Task: estimate the r²SCAN result for Pr2H2SeS (P-3m1, No. 164).
Answer: electron density-of-states effective mass 0.55 mₑ, Nc at 300 K 1e+19 per cm³, energy separation to the next conduction band 0.00 eV, hole effective mass 0.36 mₑ, DOS effective mass m*_DOS (holes) 0.74 mₑ and effective density of states in the valence band at 300 K 1.6e+19 per cm³

Task: estimate the r2SCAN+rVV10 result for (NH4)2Si(NH3)S3·2NH3 (P-1, No. 2).
Answer: electron density-of-states effective mass 0.41 mₑ, Nc at 300 K 6.6e+18 per cm³, energy separation to the next conduction band 0.76 eV, hole effective mass 25 mₑ, DOS effective mass m*_DOS (holes) 12 mₑ and effective density of states in the valence band at 300 K 9.8e+20 per cm³

Task: estimate the r2SCAN+rVV10 result for Cs4Fe2S5 (P-1, No. 2).
Answer: electron density-of-states effective mass 18 mₑ, Nc at 300 K 1.9e+21 per cm³, gap to the next-higher conduction band in the same spin channel 0.08 eV, hole effective mass 19 mₑ, DOS effective mass m*_DOS (holes) 11 mₑ and effective density of states in the valence band at 300 K 9.4e+20 per cm³

Task: estimate the r2SCAN+U result for FrBa2Co2F9 (R3m, No. 160).
Answer: electron density-of-states effective mass 24 mₑ, Nc at 300 K 2.9e+21 per cm³, gap to the next-higher conduction band in the same spin channel 0.88 eV, absolute energy difference between the majority- and minority-spin conduction band edges 0.01 eV, hole effective mass 47 mₑ and DOS effective mass m*_DOS (holes) 31 mₑ

Q: What does r2SCAN+rVV10 give for K5NaO2Se (P4/mmm, No. 123)?
A: The electron density-of-states effective mass is 0.51 mₑ, the Nc at 300 K is 9.1e+18 per cm³, the energy separation to the next conduction band is 2.41 eV, the hole effective mass is 4.6 mₑ, the DOS effective mass m*_DOS (holes) is 12 mₑ and the effective density of states in the valence band at 300 K is 9.8e+20 per cm³.

Task: estimate the r²SCAN result for MgAl2(AsO4)2(OH)2·8H2O (P-1, No. 2).
Answer: electron density-of-states effective mass 0.51 mₑ, Nc at 300 K 9.2e+18 per cm³, energy separation to the next conduction band 1.20 eV, hole effective mass 6.7 mₑ, DOS effective mass m*_DOS (holes) 5.9 mₑ and effective density of states in the valence band at 300 K 3.6e+20 per cm³

Task: estimate the r2SCAN+U+rVV10 result for Fe2OBr3 (C2/m, No. 12).
Answer: electron density-of-states effective mass 13 mₑ, Nc at 300 K 1.2e+21 per cm³, gap to the next-higher conduction band in the same spin channel 0.00 eV, hole effective mass 29 mₑ, DOS effective mass m*_DOS (holes) 12 mₑ and effective density of states in the valence band at 300 K 9.9e+20 per cm³

Task: estimate the r2SCAN+rVV10 result for K2NpGeTe4 (P2/m, No. 10).
Answer: electron density-of-states effective mass 15 mₑ, Nc at 300 K 1.4e+21 per cm³, gap to the next-higher conduction band in the same spin channel 0.00 eV, hole effective mass 1.1 mₑ, DOS effective mass m*_DOS (holes) 2.2 mₑ and effective density of states in the valence band at 300 K 8.3e+19 per cm³

Q: What does r2SCAN+rVV10 give for LaAuSnTe3 (P21/m, No. 11)?
A: The electron density-of-states effective mass is 0.33 mₑ, the Nc at 300 K is 4.7e+18 per cm³, the energy separation to the next conduction band is 0.16 eV, the hole effective mass is 0.39 mₑ, the DOS effective mass m*_DOS (holes) is 0.53 mₑ and the effective density of states in the valence band at 300 K is 9.6e+18 per cm³.

Task: estimate the r2SCAN+U result for Li2FeScO4 (Imma).
Answer: electron density-of-states effective mass 4.1 mₑ, Nc at 300 K 2.1e+20 per cm³, gap to the next-higher conduction band in the same spin channel 0.13 eV, hole effective mass 1.8 mₑ, DOS effective mass m*_DOS (holes) 5.0 mₑ and effective density of states in the valence band at 300 K 2.8e+20 per cm³

Q: What does r2SCAN+rVV10 give for C26H16CuN4O4 (P-1, No. 2)?
A: The electron density-of-states effective mass is 11 mₑ, the Nc at 300 K is 9.8e+20 per cm³, the gap to the next-higher conduction band in the same spin channel is 0.03 eV, the absolute energy difference between the majority- and minority-spin conduction band edges is 0.02 eV, the DOS effective mass m*_DOS (holes) is 11 mₑ and the effective density of states in the valence band at 300 K is 9.4e+20 per cm³.

Q: What does r2SCAN+rVV10 give for C9H18N4O2 (P-1, No. 2)?
A: The electron density-of-states effective mass is 4.6 mₑ, the Nc at 300 K is 2.5e+20 per cm³, the energy separation to the next conduction band is 0.03 eV, the hole effective mass is 17 mₑ, the DOS effective mass m*_DOS (holes) is 10 mₑ and the effective density of states in the valence band at 300 K is 8.1e+20 per cm³.

Q: What does r2SCAN+rVV10 give for GaI2 (R3c, No. 161)?
A: The electron density-of-states effective mass is 1.8 mₑ, the Nc at 300 K is 6e+19 per cm³, the energy separation to the next conduction band is 0.09 eV, the hole effective mass is 3.0 mₑ, the DOS effective mass m*_DOS (holes) is 3.9 mₑ and the effective density of states in the valence band at 300 K is 1.9e+20 per cm³.

Task: estimate the r²SCAN result for Na2SrGeS4 (R3c).
Answer: electron density-of-states effective mass 1.2 mₑ, Nc at 300 K 3.5e+19 per cm³, energy separation to the next conduction band 0.07 eV, hole effective mass 4.3 mₑ, DOS effective mass m*_DOS (holes) 3.5 mₑ and effective density of states in the valence band at 300 K 1.6e+20 per cm³

Q: What does r²SCAN give for CsAlCr2O8 (C2/m)?
A: The electron density-of-states effective mass is 7.0 mₑ, the Nc at 300 K is 4.6e+20 per cm³, the energy separation to the next conduction band is 0.11 eV, the hole effective mass is 3.1 mₑ, the DOS effective mass m*_DOS (holes) is 4.3 mₑ and the effective density of states in the valence band at 300 K is 2.3e+20 per cm³.

Task: estimate the r2SCAN+U result for Cs4MnF6 (R-3c).
Answer: electron density-of-states effective mass 0.32 mₑ, Nc at 300 K 4.6e+18 per cm³, gap to the next-higher conduction band in the same spin channel 0.62 eV, absolute energy difference between the majority- and minority-spin conduction band edges 0.11 eV, DOS effective mass m*_DOS (holes) 29 mₑ and effective density of states in the valence band at 300 K 4e+21 per cm³

Task: estimate the r2SCAN+U result for Fe2Al9Si4O24 (C2/m, No. 12).
Answer: electron density-of-states effective mass 20 mₑ, Nc at 300 K 2.3e+21 per cm³, gap to the next-higher conduction band in the same spin channel 1.60 eV, DOS effective mass m*_DOS (holes) 20 mₑ, effective density of states in the valence band at 300 K 2.2e+21 per cm³ and VB1–VB2 splitting in the spin channel of the VBM 2.03 eV

Q: What does r2SCAN+rVV10 give for C12H12CuN2O7S (P-1)?
A: The electron density-of-states effective mass is 16 mₑ, the Nc at 300 K is 1.5e+21 per cm³, the gap to the next-higher conduction band in the same spin channel is 1.11 eV, the hole effective mass is 5.1 mₑ, the DOS effective mass m*_DOS (holes) is 8.0 mₑ and the effective density of states in the valence band at 300 K is 5.7e+20 per cm³.

Task: estimate the r²SCAN result for CaCdO2 (P4/mmm, No. 123).
Answer: electron density-of-states effective mass 0.21 mₑ, Nc at 300 K 2.5e+18 per cm³, energy separation to the next conduction band 3.65 eV, hole effective mass 0.89 mₑ, DOS effective mass m*_DOS (holes) 2.9 mₑ and effective density of states in the valence band at 300 K 1.2e+20 per cm³

Q: What does r²SCAN give for V3Ni5Sb5 (C2)?
A: The electron density-of-states effective mass is 4.7 mₑ, the Nc at 300 K is 2.6e+20 per cm³, the energy separation to the next conduction band is 0.01 eV, the hole effective mass is 1.5 mₑ, the DOS effective mass m*_DOS (holes) is 2.8 mₑ and the effective density of states in the valence band at 300 K is 1.2e+20 per cm³.

Q: What does r²SCAN give for B1 CrN?
A: The electron density-of-states effective mass is 0.54 mₑ, the Nc at 300 K is 1e+19 per cm³, the gap to the next-higher conduction band in the same spin channel is 0.00 eV, the hole effective mass is 1.0 mₑ, the DOS effective mass m*_DOS (holes) is 2.9 mₑ and the effective density of states in the valence band at 300 K is 1.2e+20 per cm³.

Task: estimate the r²SCAN result for RbK2GdV2O8 (P-3m1, No. 164).
Answer: electron density-of-states effective mass 1.6 mₑ, Nc at 300 K 5.1e+19 per cm³, gap to the next-higher conduction band in the same spin channel 0.00 eV, absolute energy difference between the majority- and minority-spin conduction band edges 0.12 eV, hole effective mass 5.0 mₑ and DOS effective mass m*_DOS (holes) 12 mₑ

Task: estimate the r2SCAN+rVV10 result for C13H18N6O (P-1, No. 2).
Answer: electron density-of-states effective mass 7.7 mₑ, Nc at 300 K 5.4e+20 per cm³, energy separation to the next conduction band 0.00 eV, hole effective mass 11 mₑ, DOS effective mass m*_DOS (holes) 8.7 mₑ and effective density of states in the valence band at 300 K 6.5e+20 per cm³

Task: estimate the r2SCAN+rVV10 result for BaInPbH (P3m1).
Answer: electron density-of-states effective mass 0.049 mₑ, Nc at 300 K 2.7e+17 per cm³, energy separation to the next conduction band 1.12 eV, hole effective mass 0.14 mₑ, DOS effective mass m*_DOS (holes) 0.30 mₑ and effective density of states in the valence band at 300 K 4e+18 per cm³